[ωB97M-V/SMD//B3LYP-D4] the aqueous cleavage of the Al-O bond of [Al(OH)3-OSi(OH)3]⁻ (a cluster model of a silicate of Al) by HF, 3 further explicit waters, etchant at 1 mol/L, a path on which the metal first binds the new group (remark: this method missed its lab check; in ωB97M-V/SMD it lies below a neighboring minimum, so is no barrier from that side; includes the metal's uptake of water; the metal may hold too few waters; forms with a further bridge, which can be much lower, were left out): G(TS3, Al-O breaking) − ΣG(isolated reactants) at 25 °C = 0.7 kJ/mol